Simulation summary

fluorinated m-HfO2(-111) (18.3 F/nm²) with adsorbed XeF2, molecular adsorbate, areal density 0.76 nm⁻² by r2SCAN+rVV10 (remark: the surface is metastable, as it has a lower form; a bond of the surface opens) => length of the shortest adsorbate-to-surface F-Hf bond 2.19 Å, maximum change in Xe–F bond length upon adsorption 0.138 Å